Simulation summary

Compound; System; Method; Remark; Result
Cu2O(100) model of the Cu native oxide, with 5.6 bridging OH sites per nm²; TiCl4 adsorbed, in-plane cell area 1.43 nm²; transition-state theory on HSE06-D3(BJ)//r2SCAN+rVV10; "not checked against measurements; includes a rearrangement of the surface"; "k_B T² d ln k_des/dT for molecular desorption at 250 °C 1.15 eV; log10[k_des,mol (s⁻¹)] at 150 °C 2.9; log10[k_des,mol (s⁻¹)] at 250 °C 5.5; log10[k_des,mol (s⁻¹)] at 350 °C 7.3; log10[k_des,mol (s⁻¹)] at 450 °C 8.5"
amorphous Si3N4 with 4.3×10¹⁴ cm⁻² NH2 and 4.3×10¹⁴ cm⁻² NH; "MoO2Cl2 adsorbed on a full inhibitor layer of 1,2-ethanedithiol (bound by ethanedithiol + NH2* → C2H5S2* + NH3; 3.4 per nm²), less one molecule per cell,, in-plane cell area 1.16 nm²"; transition-state theory on HSE06-D3(BJ)//r2SCAN+rVV10; "not checked against measurements; one patch of a glass that a learned potential made; the reference layer relaxed to a lower form; the slab has a lower form; with estimated vibrations"; "k_B T² d ln k_des/dT for molecular desorption at 400 °C 1.07 eV; log10[k_des,mol (s⁻¹)] at 250 °C 8.5; log10[k_des,mol (s⁻¹)] at 400 °C 10.8; log10[k_des,mol (s⁻¹)] at 550 °C 12.2"